Within binary-encounter-Bethe (BEB) theory on G0W0 levels//ωB97X-D3(BJ), gaseous Sb(CF3) (name: (trifluoromethyl)antimony) (remark: not checked against measurements) is found to have an electron-impact TICS at 10 eV of 0.163 Å², an electron-impact TICS at 12 eV of 0.724 Å², an electron-impact TICS at 15 eV of 1.59 Å², an electron-impact TICS at 20 eV of 3.21 Å², an electron-impact TICS at 30 eV of 5.98 Å² and an electron-impact TICS at 50 eV of 8.41 Å².
gaseous SnCl3(NMe2) (name: trichloro(dimethylamido)tin) was studied in binary-encounter-Bethe (BEB) theory on G0W0 levels//ωB97X-D3(BJ) (remark: not checked against measurements), where its electron-impact TICS at 10 eV equals 0.0807 Å², its electron-impact TICS at 12 eV equals 0.361 Å², its electron-impact TICS at 15 eV equals 2.79 Å², its electron-impact TICS at 20 eV equals 7.96 Å², its electron-impact TICS at 30 eV equals 15.1 Å² and its electron-impact TICS at 50 eV equals 20.7 Å².